Computed values

When a (0001) surface slab of Ag (approx. thickness 7 Å, Au instead of the outermost Ag) is calculated with DFT (PBE), the DOS near EF (about ±0.2 eV) is 0.303 states/eV per atom.